DFT results

Tl6RuF12 (P-1) by r2SCAN meta-GGA => mean Bader charge on thallium atoms 1.04 e, mean Bader charge on ruthenium atoms 2.20 e, mean Bader charge on fluorine atoms -0.70 e
tetragonal Cs3UI6 (P4_2/m) by r²SCAN+U => mean Bader charge on cesium atoms 0.84 e, mean Bader charge on uranium atoms 1.88 e, mean Bader charge on iodine atoms -0.73 e
cubic Sc2GaS4 (Fd-3m) by r2SCAN meta-GGA => mean Bader charge on scandium atoms 1.80 e, mean Bader charge on gallium atoms 1.26 e, mean Bader charge on sulfur atoms -1.22 e
orthorhombic Y2CuGe3 (Pmm2) by r2SCAN meta-GGA => mean Bader charge on yttrium atoms 1.66 e, mean Bader charge on copper atoms -0.62 e, mean Bader charge on germanium atoms -0.90 e
orthorhombic YIrSi (Pnma) by r2SCAN meta-GGA => mean Bader charge on yttrium atoms 1.70 e, mean Bader charge on iridium atoms -1.78 e, mean Bader charge on silicon atoms 0.08 e
hexagonal CaZnGa (P6_3/mmc) by r2SCAN meta-GGA => mean Bader charge on calcium atoms 1.36 e, mean Bader charge on zinc atoms -0.51 e, mean Bader charge on gallium atoms -0.85 e
NiPd12Bi3 (P4/mmm) by r2SCAN meta-GGA => mean Bader charge on nickel atoms 0.38 e, mean Bader charge on palladium atoms -0.21 e, mean Bader charge on bismuth atoms 0.71 e
MgCu4ZnAl2 (P4/mmm) by r2SCAN meta-GGA => mean Bader charge on magnesium atoms 1.60 e, mean Bader charge on copper atoms -1.03 e, mean Bader charge on zinc atoms 0.16 e, mean Bader charge on aluminum atoms 1.18 e
rhombohedral ZrFe6Ge4 (R-3m) by r2SCAN meta-GGA => mean Bader charge on zirconium atoms 1.49 e, mean Bader charge on iron atoms 0.21 e, mean Bader charge on germanium atoms -0.69 e
tetragonal BaHgI4 (I4_1/amd) by r²SCAN+rVV10 => mean Bader charge on barium atoms 1.52 e, mean Bader charge on mercury atoms 0.48 e, mean Bader charge on iodine atoms -0.50 e
YMg3Cu (I4mm) by r2SCAN meta-GGA => mean Bader charge on yttrium atoms 1.51 e, mean Bader charge on magnesium atoms 0.55 e, mean Bader charge on copper atoms -3.16 e
monoclinic Sr3ZnIn3 (C2/m) by r2SCAN meta-GGA => mean Bader charge on strontium atoms 1.32 e, mean Bader charge on zinc atoms -0.58 e, mean Bader charge on indium atoms -1.13 e
triclinic C13H19N3S2 (P-1) by r²SCAN+rVV10 => mean Bader charge on carbon atoms 0.13 e, mean Bader charge on hydrogen atoms 0.06 e, mean Bader charge on nitrogen atoms -0.98 e, mean Bader charge on sulfur atoms 0.09 e
orthorhombic Sr2ZnTe3 (Pnma) by r²SCAN+rVV10 => mean Bader charge on strontium atoms 1.50 e, mean Bader charge on zinc atoms 0.56 e, mean Bader charge on tellurium atoms -1.18 e
rhombohedral Ca3Rh2(SeO3)6 (R-3c) by r2SCAN meta-GGA => mean Bader charge on calcium atoms 1.68 e, mean Bader charge on rhodium atoms 1.46 e, mean Bader charge on selenium atoms 2.02 e, mean Bader charge on oxygen atoms -1.12 e
La3Ru2Cu (P4/mmm) by r2SCAN meta-GGA => mean Bader charge on lanthanum atoms 1.20 e, mean Bader charge on ruthenium atoms -1.35 e, mean Bader charge on copper atoms -0.89 e